DFT results

| Crystal | System | Theory | Remark | Result |
|---|---|---|---|---|
| saddle point for the gas-phase WOCl$_4$ + H$_2$ → WH(OH)Cl$_4$ addition | singlet path | ωB97X-D3(BJ) | - | H-H distance (breaking bond) 1.14 Å; H-H Mayer bond order (breaking bond) 0.30; W-H distance (forming bond) 1.84 Å; W-H Mayer bond order (forming bond) 0.60; H-O distance (forming bond) 1.20 Å; H-O Mayer bond order (forming bond) 0.43 |
| pre-reaction complex of the gas-phase protolysis SiH$_2$Cl$_2$ + N$_2$H$_4$ → SiHCl$_2$NHNH$_2$ + H$_2$ | singlet | ωB97X-D3(BJ) | - | H-H distance (bond that the reaction forms) 2.59 Å; H-H Mayer bond order (bond that the reaction forms) 0.00 |
| the transition state of the gas-phase silylation SiHCl3 + SiHCl3 → Si2Cl6 + H2 | singlet path | ωB97X-D3(BJ) | - | H-H distance (forming bond) 1.00 Å; H-H Mayer bond order (forming bond) 0.35 |
| gas-phase oxidative addition Pt(CH3)2(cod) + H2 → PtH2(CH3)2(cod) | cod: 1,5-cyclooctadiene | ωB97X-D3(BJ) | the path may end in a higher isomer of the product | H-H distance (broken bond, in the product) 3.24 Å; H-H Mayer bond order (broken bond, in the product) 0.12; Pt-H distance (new bond in the product) 1.63 Å; Pt-H Mayer bond order (new bond in the product) 0.74; Hirshfeld charge on the Pt in the product 0.43 e |